Within r²SCAN+rVV10, bilayer FeSe is found to have a normal stiffness Kn of 50.9 GPa/nm, a shear stiffness Ks of 21.8 GPa/nm and an interlayer gap between outermost atomic planes of 2.689 Å. Within r²SCAN+rVV10, 2L-Ag2IF(H2O) (remark: this method failed a lab check: normal stiffness) is found to have a normal stiffness Kn of 84.6 GPa/nm. 2L-ZnAl2S4 was studied in r²SCAN+rVV10, where its normal stiffness Kn equals 47.3 GPa/nm, its shear stiffness Ks equals 12.1 GPa/nm and its interlayer gap between outermost atomic planes equals 3.133 Å.